First-principles data

Compound	Symmetry	System	measured	Theory	Formation energy [eV atom⁻¹]
α-zirconium	P6_3/mmc	-	-	r2SCAN meta-GGA	0.01
K4TiS4	P-42_1c	no spin	-	DFT (PBE)	-1.33
YMnFeO4	C2/m	-	-	r2SCAN meta-GGA	-2.55
Zr5Zn3	P6_3/mcm	-	-	r2SCAN meta-GGA	-0.18
YScSi3	Cmcm	-	-	r2SCAN meta-GGA	-0.69
TlAl2SbO6	C2/m	-	-	r²SCAN+rVV10	-2.29
MgMnN2	Fd-3m	-	-	r2SCAN meta-GGA	-0.85
Ba2SiS4	Pnma	-	-	r²SCAN+rVV10	-1.90
Zr6CoAu	Pm-3	-	-	r2SCAN meta-GGA	-0.13
TmMg3	P6_3/mmc	-	-	DFT (PBE)	-0.03
CsB2F7	P2_1/m	-	-	r²SCAN0	-3.26
CsTl2O2F3	R-3m	-	-	r²SCAN+rVV10	-1.65
potassium heptafluoroprotactinate(V)	C2/c	-	-	r²SCAN+rVV10	-3.80
CoNbF6	Fm-3m	-	-	DFT (PBE)	-2.57
SrCaGa3Al	P3m1	-	-	r2SCAN meta-GGA	-0.51
Dy2SbO2	I4/mmm	-	-	r2SCAN meta-GGA	-3.01
YSc4Si3	P1	-	-	DFT (PBE)	-0.74
Ta2BeB6	P6/mmm	no spin	-	r2SCAN meta-GGA	-0.42
CaCu2O4	I41/a	-	-	DFT (PBE)	-1.29
Na4CrO2F3	C2/m	-	-	r²SCAN+rVV10	-2.65
Ca8Mg7Ni2	I4/mmm	-	-	r2SCAN meta-GGA	-0.01
Rb2AgRhBr6	P-3m1	-	-	r²SCAN+rVV10	-1.11
AlMo(OH)6	R3	-	-	r²SCAN+U+rVV10	-1.66
manganese uranate	R-3m	-	-	r²SCAN+U	-2.95
NaAg4S2I	Cm	-	-	r²SCAN+rVV10	-0.40
ZrFeRu4Ge2	I4_1/amd	-	-	r²SCAN+rVV10	-0.46
KNa2MnH5	I4/mcm	-	-	r2SCAN meta-GGA	-0.19
BaCdAu2(CN)6	C2/m	-	-	r2SCAN meta-GGA	0.11
ruthenium(III) bromide	Pmmn	-	RuBr3 (phase not stated): formation enthalpy = -138 kJ/mol (298.15 K)	r²SCAN+rVV10	-0.41
Sc3W15In2	P4/mmm	-	-	DFT (PBE)	-0.07
K2MnVBr6	P2_1/c	-	-	r²SCAN+U	-1.52
Ba3Ni2Tc2O12	P-4m2	-	-	r²SCAN+U	-2.08